First-principles data

Formula  Case  Functional  Remark  Result
a-HfO₂ with a surface OH coverage of 6.7 per nm²  tetrakis(dimethylamido)hafnium adsorbed on a full inhibitor layer of trichloro(propyl)silane (bound by Si(nPr)Cl3 + H* → SiC3H7Cl2* + HCl; 2.5 per nm²), less one molecule per cell,, 1.19 nm² cell  transition-state theory on ωB97M-V//r2SCAN+rVV10  not checked against measurements; one patch of a glass that a learned potential made; with estimated vibrations  Arrhenius activation energy of molecular desorption (250 °C) 1.00 eV; log10 of the rate constant of molecular desorption in s⁻¹ (150 °C) 7.1; log10 of the rate constant of molecular desorption in s⁻¹ (250 °C) 9.4; log10 of the rate constant of molecular desorption in s⁻¹ (350 °C) 11.0
amorphous SiO2 with 4.1 OH per nm²  (1,3-cyclohexadiene)(p-cymene)ruthenium adsorbed on a full inhibitor layer of acetic acid (bound by AcOH + OH* → C2H3O2* + H2O; 3.4 per nm²), 1.45 nm² cell  transition-state theory on optB88-vdW//r2SCAN+rVV10  not checked against measurements; one patch of a glass that a learned potential made; the slab has a lower form; with estimated vibrations  Arrhenius activation energy of molecular desorption (250 °C) 1.05 eV; log10 of the rate constant of molecular desorption in s⁻¹ (150 °C) 6.4; log10 of the rate constant of molecular desorption in s⁻¹ (250 °C) 8.9; log10 of the rate constant of molecular desorption in s⁻¹ (350 °C) 10.5
a-Si₃N₄ surface bearing 4.3 NH₂ groups and 4.3 NH groups per nm²  tris(dimethylamino)silane adsorbed, 1.16 nm² cell  transition-state theory on optB88-vdW//r2SCAN+rVV10  not checked against measurements; one patch of a glass that a learned potential made; the reference surface relaxed to a lower form; the slab has a lower form  Arrhenius activation energy of molecular desorption (250 °C) 0.88 eV; log10 of the rate constant of molecular desorption in s⁻¹ (150 °C) 7.7; log10 of the rate constant of molecular desorption in s⁻¹ (250 °C) 9.7; log10 of the rate constant of molecular desorption in s⁻¹ (350 °C) 11.1; log10 of the rate constant of molecular desorption in s⁻¹ (450 °C) 12.0
bare (100) face of TiN  (2,4-dimethylpentadienyl)(ethylcyclopentadienyl)ruthenium adsorbed on a full inhibitor layer of butanal (bound by butanal → C4H7O* + ½ H2; 5.6 per nm²), less one molecule per cell,, 1.78 nm² cell  transition-state theory on optB88-vdW//r2SCAN+rVV10  not checked against measurements; with estimated vibrations  Arrhenius activation energy of molecular desorption (250 °C) 0.82 eV; log10 of the rate constant of molecular desorption in s⁻¹ (150 °C) 9.1; log10 of the rate constant of molecular desorption in s⁻¹ (250 °C) 11.0; log10 of the rate constant of molecular desorption in s⁻¹ (350 °C) 12.2
bare Ru(0001)  MoCl5 adsorbed on a full inhibitor layer of butanethiol (bound by BuSH → C4H9S* + ½ H2; 5.7 per nm²), less one molecule per cell,, 1.57 nm² cell  transition-state theory on optB88-vdW//r2SCAN+rVV10  not checked against measurements; it binds more strongly between the inhibitors; the adsorbed precursor is ionized, so this holds only at about one per cell; with estimated vibrations  Arrhenius activation energy of molecular desorption (400 °C) 1.80 eV; log10 of the rate constant of molecular desorption in s⁻¹ (250 °C) -0.5; log10 of the rate constant of molecular desorption in s⁻¹ (400 °C) 3.4; log10 of the rate constant of molecular desorption in s⁻¹ (550 °C) 5.8
amorphous MoO3 with 4.1 OH per nm² (a model of molybdenum's native oxide)  tetrakis(tert-butoxo)hafnium adsorbed, 1.46 nm² cell  transition-state theory on r2SCAN+rVV10  not checked against measurements; one patch of a glass that a learned potential made  Arrhenius activation energy of molecular desorption (250 °C) 1.34 eV; log10 of the prefactor of molecular desorption in s⁻¹ (250 °C) 23.1; log10 of the rate constant of molecular desorption in s⁻¹ (150 °C) 7.1; log10 of the rate constant of molecular desorption in s⁻¹ (250 °C) 10.1; log10 of the rate constant of molecular desorption in s⁻¹ (350 °C) 12.2
amorphous Al2O3 with 7.2 OH per nm²  bis(ethylbenzene)molybdenum adsorbed on a full inhibitor layer of ethanol (bound by EtOH + OH* → C2H5O* + H2O; 5.4 per nm²), less one molecule per cell,, 1.11 nm² cell  transition-state theory on r2SCAN+rVV10  not checked against measurements; crowded by its periodic images; one patch of a glass that a learned potential made; the slab has a lower form; with estimated vibrations  Arrhenius activation energy of molecular desorption (250 °C) 0.84 eV; log10 of the prefactor of molecular desorption in s⁻¹ (250 °C) 18.4; log10 of the rate constant of molecular desorption in s⁻¹ (150 °C) 8.4; log10 of the rate constant of molecular desorption in s⁻¹ (250 °C) 10.4; log10 of the rate constant of molecular desorption in s⁻¹ (350 °C) 11.6
a-Ta₂O₅ with a surface OH coverage of 4.7 per nm²  MoO2Br2 adsorbed, 1.27 nm² cell  transition-state theory on HSE06-D3(BJ)//r2SCAN+rVV10  not checked against measurements; includes a surface proton's move; one patch of a glass that a learned potential made; the slab has a lower form  Arrhenius activation energy of molecular desorption (250 °C) 1.65 eV; log10 of the rate constant of molecular desorption in s⁻¹ (150 °C) -1.1; log10 of the rate constant of molecular desorption in s⁻¹ (250 °C) 2.7; log10 of the rate constant of molecular desorption in s⁻¹ (350 °C) 5.2; log10 of the rate constant of molecular desorption in s⁻¹ (450 °C) 7.0
a-TiO₂ with a surface OH coverage of 4.1 per nm²  bis(ethylcyclopentadienyl)ruthenium adsorbed on a full inhibitor layer of acetic acid (bound by AcOH + OH* → C2H3O2* + H2O; 4.1 per nm²), 1.46 nm² cell  transition-state theory on optB88-vdW//r2SCAN+rVV10  not checked against measurements; one patch of a glass that a learned potential made; with estimated vibrations  Arrhenius activation energy of molecular desorption (250 °C) 1.16 eV; log10 of the rate constant of molecular desorption in s⁻¹ (150 °C) 4.4; log10 of the rate constant of molecular desorption in s⁻¹ (250 °C) 7.1; log10 of the rate constant of molecular desorption in s⁻¹ (350 °C) 8.9
clean copper (111) surface  HfCl4 adsorbed on a full inhibitor layer of 1,2,4-triazole (bound by triazole → C2H2N3* + ½ H2; 5.4 per nm²), less one molecule per cell,, 1.48 nm² cell  transition-state theory on rev-vdW-DF2//r2SCAN+rVV10  not checked against measurements; the inhibitors move aside, over an unknown barrier; with estimated vibrations  Arrhenius activation energy of molecular desorption (250 °C) 1.39 eV; log10 of the rate constant of molecular desorption in s⁻¹ (150 °C) 0.2; log10 of the rate constant of molecular desorption in s⁻¹ (250 °C) 3.4; log10 of the rate constant of molecular desorption in s⁻¹ (350 °C) 5.6
Mo(110), with half a layer of O in threefold hollows (2×1)  tetrakis(dimethylamido)hafnium adsorbed, 1.12 nm² cell  transition-state theory on rev-vdW-DF2//r2SCAN+rVV10  not checked against measurements; the adsorbed molecule has a nearly broken bond  Arrhenius activation energy of molecular desorption (250 °C) 2.62 eV; log10 of the rate constant of molecular desorption in s⁻¹ (150 °C) -7.3; log10 of the rate constant of molecular desorption in s⁻¹ (250 °C) -1.4; log10 of the rate constant of molecular desorption in s⁻¹ (350 °C) 2.7; log10 of the rate constant of molecular desorption in s⁻¹ (450 °C) 5.6
adsorbate-free (010) face of NiSi (Miller indices referred to the Pnma cell with b shortest)  butanethiol adsorbed, 1.13 nm² cell  transition-state theory on r2SCAN+rVV10  not checked against measurements; the slab has a lower form  Arrhenius activation energy of molecular desorption (250 °C) 1.27 eV; log10 of the prefactor of molecular desorption in s⁻¹ (250 °C) 17.5; log10 of the rate constant of molecular desorption in s⁻¹ (150 °C) 2.4; log10 of the rate constant of molecular desorption in s⁻¹ (250 °C) 5.3; log10 of the rate constant of molecular desorption in s⁻¹ (350 °C) 7.3; log10 of the rate constant of molecular desorption in s⁻¹ (450 °C) 8.6
clean tungsten (110) surface  MoCl5 adsorbed on a full inhibitor layer of HCOOH (bound by HCOOH → CHO2* + ½ H2; 7.4 per nm²), 1.48 nm² cell  transition-state theory on rev-vdW-DF2//r2SCAN+rVV10  not checked against measurements; with estimated vibrations  Arrhenius activation energy of molecular desorption (400 °C) 1.54 eV; log10 of the rate constant of molecular desorption in s⁻¹ (250 °C) 2.8; log10 of the rate constant of molecular desorption in s⁻¹ (400 °C) 6.1; log10 of the rate constant of molecular desorption in s⁻¹ (550 °C) 8.2
bare WC(0001), ending in W  H2 adsorbed, 0.88 nm² cell  transition-state theory on rev-vdW-DF2//r2SCAN+rVV10  not checked against measurements  Arrhenius activation energy of molecular desorption (250 °C) 0.37 eV; log10 of the rate constant of molecular desorption in s⁻¹ (150 °C) 10.1; log10 of the rate constant of molecular desorption in s⁻¹ (250 °C) 11.0; log10 of the rate constant of molecular desorption in s⁻¹ (350 °C) 11.5; log10 of the rate constant of molecular desorption in s⁻¹ (450 °C) 11.9